formula, symmetry, case, theory, formation energy [eV per atom], experiment
6H-CSi, No. 186, started as P63mc, MACE-MPA-0 (machine-learned potential), -0.28, "formation enthalpy = -65.2 kJ/mol (6H, 298 K)"
HfO6RuSr2, No. 123, -, PBE, -2.58, -